Computed values

DFT (r2SCAN) run on monoclinic BeGdCsF6 (space group P21/m, no. 11) finished: cell volume per atom = 15.1 A^3/atom
r2SCAN+rVV10 run on monoclinic OsTl2Br4F2 (space group C2/m, no. 12) finished: mean Tl Bader volume = 30.0 Å3, mean Os Bader volume = 14.1 Å3, mean Br Bader volume = 30.7 Å3, mean F Bader volume = 15.4 Å3